{"compound": "Np2YCN2", "space_group": "P4/nmm, #129", "method": "r2SCAN", "remark": "the magnetic order is undecided", "magnetic moment per atom [μB/atom]": 0.00}